Compound	System	Functional	Remark	Result
hydroxylated h-La₂O₃(0001) with 10.0 OH nm⁻²	surface O atom (bonded to 3 La, and to Al of the adsorbate; 0.3 Å below the adsorbate-free surface's top heavy atom) beside the adsorbed product of the step O-AlCl2* + H2O → O-AlCl(OH)* + HCl (earlier: AlCl3 monomer binds at O-H and loses Cl as HCl), coverage 0.83 per nm²	r2SCAN on r2SCAN+rVV10 geometries	one of several forms of this termination; the surface is metastable, as it has a lower form; the product may have lower forms	Bader charge of O (ground state) -1.51 e
(1̄11) face of monoclinic-phase HfO₂ hydroxylated to 2.3 terminal and 2.3 bridging OH nm⁻² with 2.3 coadsorbed H₂O nm⁻²	O atom (bonded to C, and to Hf of the surface) of intact adsorbed HCOOH, coverage 0.76 per nm²	r2SCAN on r2SCAN+rVV10 geometries	at best metastable, as a reacted form is lower	Bader charge of O (ground state) -1.26 e; Bader charge of O (with the core hole, counting its charge) -0.73 e; adsorbate's gain of Bader electrons with the core hole (which overstates the charge transfer) 0.21
bare amorphous Al2O3	O atom (in C2H3O2; bonded to C, and to Al of the surface) of reacted acetic acid (split into C2H3O2 (on Al) and H (on O)), coverage 0.90 per nm²	r2SCAN on r2SCAN+rVV10 geometries	one small patch, and a learned potential made the glass; other products may be lower	Bader charge of O (ground state) -1.38 e; Bader charge of O (with the core hole, counting its charge) -0.77 e; adsorbate's gain of Bader electrons with the core hole (which overstates the charge transfer) 0.11
monoclinic zirconia	calcium–aluminum defect pair (Ca_Zr–Al_Zr), charge -3	DFT (r2SCAN)	-	Bader charge of O (one atom 0.9 Å from the defect's centre) -1.44 e; Bader charge of O (one atom 2.2 Å from the defect's centre) -1.38 e; Bader charge of O (one atom 2.4 Å from the defect's centre) -1.40 e; Bader charge of O (one atom 2.5 Å from the defect's centre) -1.35 e; Bader charge of Zr (one atom 2.8 Å from the defect's centre) 2.63 e; Bader charge of Zr (one atom 3.0 Å from the defect's centre) 2.65 e